DFT results

crystal	space group	case	method	remark	result
ScPtPd2	P4/mmm	neutral Pt vacancy, 32-atom cell, from the pure elements	HSE06 hybrid DFT	doubtful: it includes the strain energy of another functional's geometry	E_form 2.20 eV
Pb6Ca4As6O24BrCl	P-3, no. 147	-	MACE-MPA-0 (machine-learned potential)	-	K0 58 GPa
AgAu6Mg	P-6m2, no. 187	-	GGA-PBEsol	-	density of electronic states g(E) within roughly 0.4 eV on either side of the Fermi level 0.307 states/eV per atom
AlCuNb(100) slab	I4mm, no. 107	7.2 Å film	BEEF-vdW	-	electron work function 4.16 eV
ScHfIr2	I4/mmm	-	HSE06 hybrid DFT	doubtful: it includes the strain energy of another functional's geometry	formation enthalpy -1.15 eV per atom
ZrIn2Te3(010) slab	C2/m, no. 12	12.8 Å film	vdW-DF3-opt2	-	EA 4.54 eV
Al3RhIr2Zr3(10-10) slab	P-62m, no. 189	6.1 Å film	GGA-PBEsol	-	density of electronic states g(E) within roughly 0.2 eV on either side of the Fermi level 0.803 states/eV per atom
Al3RuTa2	P6_3/mmc, no. 194	-	GGA-PBEsol	-	density of electronic states g(E) within roughly 0.4 eV on either side of the Fermi level 0.638 states/eV per atom; arithmetic mean of the Voigt and Reuss shear moduli 104.8 GPa; VRH Young's modulus 265.9 GPa; elastic stiffness c11 317.4 GPa; elastic stiffness c12 119.2 GPa; elastic stiffness c13 132.6 GPa